Computed values

Task: estimate the r²SCAN result for cubic Pb₂MgTeO₆.
Answer: r2SCAN gap without SOC 3.36 eV

Q: What does r²SCAN give for Rb₂YIO₆ (R3̄m)?
A: The r2SCAN gap without SOC is 2.79 eV.

Q: What does r²SCAN give for Sr3PbS4 (Pmmm)?
A: The r2SCAN gap without SOC is 2.50 eV.

Q: What does r²SCAN give for Na₄CdP₂ (R3̄m)?
A: The r2SCAN gap without SOC is 1.20 eV.

Task: estimate the r²SCAN result for LiAt·H2O (Pmma).
Answer: r2SCAN gap without SOC 3.18 eV

Q: What does r²SCAN give for C21H13BF2N2S (P-1)?
A: The r2SCAN gap without SOC is 1.57 eV.

Q: What does r²SCAN give for LaInF₆ (Fm3̄m)?
A: The r2SCAN gap without SOC is 6.92 eV.

Task: estimate the r²SCAN result for CaYO₂Cl (C2/m).
Answer: r2SCAN gap without SOC 4.68 eV

Q: What does r²SCAN give for Li2HgS2 (C2/m)?
A: The r2SCAN gap without SOC is 2.75 eV.

Q: What does r²SCAN give for RbPbPaO₅ (C2/c)?
A: The r2SCAN gap without SOC is 1.86 eV.

Task: estimate the r²SCAN result for Li₄Ca(BO₃)₂ (Pnnm).
Answer: r2SCAN gap without SOC 5.52 eV

Q: What does r²SCAN give for C₁₂H₁₁BrN₂O₂S (P1̄)?
A: The r2SCAN gap without SOC is 2.19 eV.

Task: estimate the r²SCAN result for RbBaPaSe₄ (I4mm).
Answer: r2SCAN gap without SOC 1.31 eV

Task: estimate the r²SCAN result for Ba₂YVO₆ (Fm3̄m).
Answer: r2SCAN gap without SOC 1.80 eV

Q: What does r²SCAN give for RaPd2S4 (P21/m)?
A: The r2SCAN gap without SOC is 1.11 eV.

Task: estimate the r²SCAN result for InGaSe₃ (Cmc2₁).
Answer: r2SCAN gap without SOC 1.41 eV